First-principles data

Ga-doped polar orthorhombic Hf0.5Zr0.5O2 (Pca2₁) with Ga on 6.25% of cation sites and charge-compensating vacancies on 1.56% of O sites, (001) epitaxial film, -1% biaxial strain, alloy modeled by one Hf15Zr15Ga2O63 SQS by r²SCAN+rVV10 -> Bader charge of Ga (average) 2.01 e, Bader charge of Hf (average) 2.73 e, Bader charge of Zr (average) 2.68 e, Bader charge of O (average) -1.35 e
O3 adsorbed on hydroxylated β-Ga2O3(010), with 5.8 terminal OH and 5.8 bridging OH per nm², coverage 0.73 per nm², intact by r²SCAN+rVV10 -> shortest bond from adsorbate O to surface Ga 2.27 Å, largest change in O-O bond length on adsorption 0.043 Å
amorphous oxide with a metal composition of In:Ga:Zn = 1:3:2, H atom (neighbours Ga at 1.56 Å (which has 3 O), Zn at 1.91 Å (3 O); nearest O at 2.53 and 2.68 Å) at an O vacancy holding one H (charge +1; as H on metal; the missing O was bonded to 1 In, 1 Ga and 2 Zn; nearest metals Ga at 1.7 Å, Zn at 2.1 Å, Zn at 2.3 Å, In at 2.8 Å and Ga at 3.5 Å) by HSE06 on r²SCAN geometries (remark: such values missed their lab check, which had only other elements; a learned potential made the glass) -> ²H quadrupole coupling C_Q (eQV_zz/h) 0.087 MHz, electric field gradient asymmetry parameter 0.13
amorphous In-Ga-Zn oxide (In:Ga:Zn = 1:2:1), O atom (bonded to 1 In, 1 Ga and 1 Zn at 1.84 to 2.14 Å), defect-free, quenched sample 2 by r²SCAN with semicore states (remark: such values missed their lab check; a learned potential made the glass) -> electric quadrupole coupling constant C_Q of the O-17 nucleus 4.86 MHz
free-standing (100) slab of antipolar orthorhombic (Pbca) HfO2 with 6 cation layers, indexed with a = 10.0 Å, b = 5.2 Å, c = 5.0 Å, O adatoms in a peroxo configuration, 1 per 26 Å² cell on each face by HSE06 on r²SCAN+rVV10 geometries (remark: not checked against measurements; the k-mesh can miss a band edge) -> electron affinity E_vac − EC (bulk EC, avg. of both faces) 2.63 eV
SrSn4 (Cmcm), r2SCAN-optimized geometry with lattice parameters a < c < b by LAK -> ballistic conductance per unit area across the (111) plane 0.545 ×10¹⁵ S/m²
Pca2₁ HfO2 with 6.25% Ce on the cation sites, (111) epitaxial film, -1% biaxial strain, alloy modeled by one Hf30Ce2O64 SQS, polarization reversal of 32 formula units along the lowest path found without constraints by HSE06 on r²SCAN+rVV10 geometries -> calculated band gap (at the transition state) 4.08 eV
rutile GeO2 (P42/mnm), N_O center, charge 0, spin 1/2, about C2v symmetry, nucleus: O with 3 Ge at 1.87 to 1.91 Å, 2.69 Å from the atom with the most spin, mean of 4 alike by DD-PBE0 on HSE06 geometries -> ¹⁷O Fermi contact term -1.69 MHz, ¹⁷O anisotropic HFCC A_aniso (A∥ = A_iso + 2A_aniso) -2.35 MHz, ¹⁷O quadrupole coupling constant 7.83 MHz, net unpaired spin inside the atomic Voronoi polyhedron 0.010 electrons